DFT results

B3LYP-D4/C-PCM run on the third transition state in the aqueous cleavage of the Si-N bond of Si(NH2)3-N(SiH3)2 (a cluster model of silicon nitride) by water, 3 further explicit waters, in pure water, associative path; at this point: Si-N breaks finished: interatomic distance r(Si-N) for the bond to the departing group = 2.503 Å, magnitude of the imaginary wavenumber = 148 cm-1
r²SCAN + Boltzmann transport with a constant mean free path run on Ba2MgIr4Ge4 (Cmcm), r2SCAN structure, axes b < a < c (remark: this method missed its lab check; a component's sign depends on the scattering that is assumed; so anisotropic that a polycrystal's value can lie far from the mean) finished: initial slope dρ_H/dB of the ordinary Hall resistivity for B ∥ a at 295 K (negative if electron-like) = 8.68 ×10⁻¹⁰ m³/C, ordinary Hall coefficient for B ∥ b and ωcτ ≪ 1 at 295 K (RH < 0 for electrons) = 7.83 ×10⁻¹⁰ m³/C, initial slope dρ_H/dB of the ordinary Hall resistivity at 295 K for B ∥ c (negative if electron-like) = 11.7 ×10⁻¹⁰ m³/C, direction-averaged ordinary low-field Hall coefficient RH at 295 K (negative for electrons) = 9.40 ×10⁻¹⁰ m³/C
ωB97M-V//ωB97X-D3(BJ) run on gas-phase dissociative electron attachment e⁻ + Nb(NtBu)F → Nb(NtBu)⁻ + F (remark: not checked against measurements) finished: thermochemical reaction threshold ΔE(0 K) = 5.13 eV
r²SCAN on r²SCAN+rVV10 geometries run on clean Rh(111) surface, surface Rh atom (bonded to 9 Rh, and to S of the adsorbate; 0.1 Å above the adsorbate-free surface's top heavy atom; one of 2 alike) beside reacted EtSH (split into C2H5S (on Rh) and H (on Rh)), adsorbate coverage of 1.01 per nm² (remark: other products may be lower) finished: ground-state partial charge on Rh from Bader analysis = 0.01 e, final-state Bader charge of Rh, including the core-hole charge = -0.10 e